Simulation summary

Within LAK on r2SCAN geometries, a Ga atom (bonded to 5 O; 3.17 Å from the defect) at interstitial H (charge -1; as H on metal; nearest metals Ga at 1.5 Å, In at 2.3 Å, Ga at 3.2 Å, In at 3.3 Å and Ga at 3.3 Å) in a-In-Ga-O (cation ratio In:Ga = 1:1) (remark: such values missed their lab check; a learned potential made the glass; usually not the lowest form at this charge) is found to have a nuclear quadrupole coupling constant C_Q of ⁷¹Ga of -19.2 MHz.